OFR2 gives W3GaC2 (P6_3/mmc, hexagonal) (on the lattice of Ta3GaC2) a calculated energy gap of 0.0 eV.

GW (G0W0 from HSE06) predicts that RbLiMoO4 (P63) has a calculated energy gap of 7.3 eV.

GGA-PBEsol predicts that TlPbBr3 (Pm-3m, cubic) has a calculated energy gap of 1.2 eV.

LDA predicts that CrSeS (P3m1) has a calculated energy gap of 0.0 eV.

HSE predicts that K2PdNiH6 (P-3m1) (remark: doubtful) has a calculated energy gap of 0.9 eV.

MGGAC gives NiAl2B2 (P4/mbm, tetragonal) a calculated energy gap of 0.0 eV.

rVV10 gives C20H8F2Mn2O8S2 (P-1, triclinic) a calculated energy gap of 1.9 eV.

r²SCAN gives Sn7S5Se2 (R-3m, rhombohedral) (at 4 GPa) a calculated energy gap of 0.0 eV.

HSE gives C10HgMn2O10 (P-1, triclinic) (+4.5% biaxial strain in the (010) plane) a calculated energy gap of 3.7 eV.

LDA (VWN) gives AgCuF3 (Pm-3m, cubic) a calculated energy gap of 0.0 eV.

LDA predicts that C4H10N2O4 (Pccn, orthorhombic) (-1% biaxial strain in the (010) plane) has a calculated energy gap of 5.1 eV.

HSE06+D3(BJ) gives 1T-hafnium(IV) telluride (+1.6% uniaxial strain along [11-20], other dimensions held) a calculated energy gap of 0.0 eV.

r²SCAN gives HfNi2Al5 (I4/mmm) (-4.5% biaxial strain in the (001) plane) a calculated energy gap of 0.0 eV.

PBEsol+D3(BJ)-ATM gives germanium(IV) selenide (I-42d, tetragonal) (at 6 GPa) (remark: doubtful: the gap is so narrow that the bands may be crossed or inverted) a calculated energy gap of 0.1 eV. Experiment gives GeSe2 (amorphous) at ambient pressure an optical gap of 2.2 eV (optical absorption).

rSCAN gives Pd7Ge (Fm-3m) (-1.2% biaxial strain in the (001) plane) a calculated energy gap of 0.0 eV.

HSE06@PBE predicts that Li7NbO6 (R3, rhombohedral) (+2% biaxial strain in the (11-20) plane) has a calculated energy gap of 5.8 eV.